First-principles data

ScMn2Al5 intermetallic (I4/mmm), (100)-oriented surface, 5.9 Å film by r2SCAN meta-GGA -> density of states within about 0.2 eV of the Fermi level 0.595 states/eV per atom, largest spin moment on one atom 3.920 μB
rubidium platinum arsenide Rb4PtAs2 (R-3m), (11-20)-oriented surface, 11.6 Å film by r2SCAN meta-GGA -> density of states within about 0.2 eV of the Fermi level 1.022 states/eV per atom